Calculated properties

## a single Cu adatom at a close-packed step, with Mg in every second site of its edge, of Cu(100)
RPBE results
remark: the same calculation in r2SCAN+rVV10 missed its lab check on barriers; the adatom is metastable, as it's lower once it enters or rearranges the surface; the added element's arrangement is assumed
upper-terrace diffusion barrier (hopping): 0.519 eV
energy barrier for hops parallel to the step, at its lower edge: 0.438 eV
hopping barrier for interlayer transport down the step, measured from the upper-edge site: 0.528 eV
saddle-point energy for hopping down the step relative to the terrace-diffusion saddle point: 0.058 eV
step-descent barrier by exchange, from the upper step edge: 0.273 eV
ΔE<sub>ES</sub> for the exchange mechanism, E<sub>TS</sub>(descent) − E<sub>TS</sub>(terrace): -0.198 eV

## single Cu adatom at a close-packed step of fcc Co(100)
RPBE results
remark: the same calculation in r2SCAN+rVV10 missed its lab check on barriers
upper-terrace diffusion barrier (hopping): 0.385 eV
energy barrier for hops parallel to the step, at its lower edge: 0.254 eV
hopping barrier for interlayer transport down the step, measured from the upper-edge site: 0.603 eV
saddle-point energy for hopping down the step relative to the terrace-diffusion saddle point: 0.218 eV
step-descent barrier by exchange, from the upper step edge: 0.888 eV
ΔE<sub>ES</sub> for the exchange mechanism, E<sub>TS</sub>(descent) − E<sub>TS</sub>(terrace): 0.502 eV

## single Rh adatom at a B-type step on Rh(111) with Ti in every other edge site
RPBE results
remark: the same calculation in r2SCAN+rVV10 missed its lab check on barriers; the adatom is metastable, as it's lower once it enters or rearranges the surface; the added element's arrangement is assumed
upper-terrace diffusion barrier (hopping): 0.184 eV
energy barrier for hops parallel to the step, at its lower edge: 0.555 eV
hopping barrier for interlayer transport down the step, measured from the upper-edge site: 0.583 eV
saddle-point energy for hopping down the step relative to the terrace-diffusion saddle point: -0.090 eV
step-descent barrier by exchange, from the upper step edge: 0.072 eV
ΔE<sub>ES</sub> for the exchange mechanism, E<sub>TS</sub>(descent) − E<sub>TS</sub>(terrace): -0.601 eV

## one adsorbed Ir atom at an A-type step (square microfacet) of Ir(111) with an alternating Ir–Ta step edge
RPBE results
remark: the same calculation in r2SCAN+rVV10 missed its lab check on barriers; the added element's arrangement is assumed
upper-terrace diffusion barrier (hopping): 0.473 eV
energy barrier for hops parallel to the step, at its lower edge: 1.300 eV
hopping barrier for interlayer transport down the step, measured from the upper-edge site: 0.476 eV
saddle-point energy for hopping down the step relative to the terrace-diffusion saddle point: -0.915 eV
step-descent barrier by exchange, from the upper step edge: 0.632 eV
ΔE<sub>ES</sub> for the exchange mechanism, E<sub>TS</sub>(descent) − E<sub>TS</sub>(terrace): -0.759 eV

## a single Ru adatom at an A step (with a square microfacet), with Bi in every third site of its edge, of Ru(0001)
RPBE results
remark: the same calculation in r2SCAN+rVV10 missed its lab check on barriers; the adatom is metastable, as it's lower once it enters or rearranges the surface; functionals disagree on its spin; the added element's arrangement is assumed
upper-terrace diffusion barrier (hopping): 0.686 eV
energy barrier for hops parallel to the step, at its lower edge: 1.498 eV
hopping barrier for interlayer transport down the step, measured from the upper-edge site: 0.784 eV
saddle-point energy for hopping down the step relative to the terrace-diffusion saddle point: 0.421 eV
step-descent barrier by exchange, from the upper step edge: 0.431 eV
ΔE<sub>ES</sub> for the exchange mechanism, E<sub>TS</sub>(descent) − E<sub>TS</sub>(terrace): 0.068 eV

## a single Au adatom at an A step (with a square microfacet) of Al(111)
r²SCAN+rVV10 results
remark: this method missed its lab check on barriers
upper-terrace diffusion barrier (hopping): 0.140 eV
energy barrier for hops parallel to the step, at its lower edge: 0.509 eV
hopping barrier for interlayer transport down the step, measured from the upper-edge site: 0.214 eV
saddle-point energy for hopping down the step relative to the terrace-diffusion saddle point: 0.044 eV
step-descent barrier by exchange, from the upper step edge: 0.013 eV
ΔE<sub>ES</sub> for the exchange mechanism, E<sub>TS</sub>(descent) − E<sub>TS</sub>(terrace): -0.157 eV